DFT results

Formula & Space group & System & Theory & Remark & Result \\
\hline
ZnFe$_8$ & #139 & - & HSE06 hybrid DFT & - & density of states within about 0.4 eV of the Fermi energy 0.399 states/eV per atom; near-E$_F$ spin polarization -43.67 %; highest spin magnetic moment among all atomic sites 2.962 μB \\
Sn$_4$MgTe$_5$ & #12 & neutral vacancy on the Te sublattice (site 1 of 3), 30-atom cell, from the pure elements & HSE06 hybrid DFT & doubtful: it includes the strain energy of another functional's geometry & defect formation energy 2.20 eV \\
4Ha-tantalum diselenide & - & Pt incorporated on the Ta sublattice (site 1 of 3), 1 in 16 & r2SCAN+D3(BJ) & doubtful: the cells may differ in a second way, such as a distortion that only some of them made, so their differences needn't come from the stated change & lattice parameter a 3.444 Å; lattice parameter c 25.74 Å; change in average atomic volume 0.018 % \\
Al$_2$YLa & #123 & Ga incorporated on the Al sublattice, 1 in 16 & HSE06 hybrid DFT & - & substitution energy -0.35 eV \\